HSE06 run on Ba2Cu2AsSbF2 in P4mm, #99 finished: density of states within about 0.2 eV of the Fermi level = 0.244 states/eV per atom
PBEsol run on tungsten disulphide (WS2), atomically thin sheet, in-plane strain: +0.5%, biaxial (remark: without LO-TO splitting) finished: highest zone-center phonon = 436 cm⁻¹
LDA run on strontium peroxide (SrO2) in I4/mmm, #139, pressurized to 12 GPa finished: hole mass (harmonic mean over directions) = 2.158 m_e
r2SCAN run on Cu4ZnAl in C2/m (remark: doubtful: it relaxed to a cell whose proportions differ from the given one's by over 8%) finished: density of states within about 0.2 eV of the Fermi level = 0.251 states/eV per atom, shear modulus (Hill average) = 42.34 GPa, Young's modulus (Hill average) = 115.7 GPa, Poisson's ratio (Hill average) = 0.367, longitudinal speed of sound in a polycrystal = 5.061 km/s, transverse speed of sound in a polycrystal = 2.322 km/s